Simulation summary

alpha-Nb2CuO6 by r2SCAN meta-GGA => Cu-projected mean phonon frequency 195 cm-1, Nb-projected mean phonon frequency 248 cm-1, O-projected mean phonon frequency 444 cm-1
tetragonal GaZn2AgS4 [I-42m, tetragonal] by r2SCAN meta-GGA (remark: signs depend on the cell's orientation) => Pockels coefficient r41 2.27 pm/V, Pockels coefficient r63 2.18 pm/V
orthorhombic Te2SO7 [Pmn21, orthorhombic], electrons in the conduction band by HSE06 + SOC => maximum power factor per unit relaxation time (PF/τ) at 300 K 10 ×10¹⁰ W/(m K² s), maximum power factor per unit relaxation time (PF/τ) at 600 K 16 ×10¹⁰ W/(m K² s), maximum power factor per unit relaxation time (PF/τ) at 900 K 18 ×10¹⁰ W/(m K² s)
rhombohedral AlInO3 [R-3, rhombohedral] by r2SCAN meta-GGA => pressure coefficient of the highest-frequency mode 4.7 cm-1/GPa, Grüneisen constant of the highest-frequency vibration 1.43, lowest mode gamma of vibrations at 50 cm-1 or higher 0.85, modulus of volume elasticity 209 GPa
tetragonal Pd4ZrHf2Sb4 [I-42m, tetragonal] by r2SCAN + SOC (remark: The undoped crystal's own electrons and holes change the coefficient by 10 μV/K or more up to 10¹⁹ per cm³ at 900 K, and the second set's often at heavier doping and lower temperature too. Those values hang on the gap, and on giving electrons and holes the same relaxation time. HSE06 gives these bands a gap of 0.93 eV) => ratio of a-axis electrical conductivity to relaxation time at 600 K without doping 0.0040 ×10¹⁸ per Ω m s, ratio of a-axis electrical conductivity to relaxation time at 900 K without doping 0.12 ×10¹⁸ per Ω m s, c-axis electrical conductivity per relaxation time σ/τ of the undoped material at 600 K 0.0045 ×10¹⁸ per Ω m s, c-axis electrical conductivity per relaxation time σ/τ of the undoped material at 900 K 0.12 ×10¹⁸ per Ω m s
tetragonal Sn2CdBeP4 [I-4, tetragonal], at 600 K by r2SCAN meta-GGA => upper cut-off frequency enclosing 50% of the integrated spectral thermal conductivity κ(ω) for 100 nm grains 58 cm-1, upper cut-off frequency enclosing 90% of the integrated spectral thermal conductivity κ(ω) for 100 nm grains 114 cm-1
monoclinic AlAuTe [C2/m, monoclinic], electrons in the conduction band by r2SCAN + SOC (remark: The undoped crystal's own electrons and holes change the coefficient by 10 μV/K or more up to 10²¹ per cm³ at 300 K, up to 10²¹ at 600 K and up to 10²¹ at 900 K, and the second set's often at heavier doping and lower temperature too. Those values hang on the overlap, and on giving electrons and holes the same relaxation time. r2SCAN can close a real gap. HSE06 gives these bands no gap) => thermopower at 900 K for a doping level of 1e+18 cm⁻³ -13 μV K⁻¹, thermopower at 900 K for a doping level of 1e+19 cm⁻³ -14 μV K⁻¹, thermopower at 900 K for a doping level of 1e+20 cm⁻³ -24 μV K⁻¹, thermopower at 900 K for a doping level of 1e+21 cm⁻³ -65 μV K⁻¹
orthorhombic CuYSrTe2Se [Cmcm, orthorhombic] by HSE06 + SOC => thermopower of the undoped material at 600 K assuming DOS-proportional scattering -164 μV K⁻¹, thermopower of the undoped material at 900 K assuming DOS-proportional scattering -232 μV K⁻¹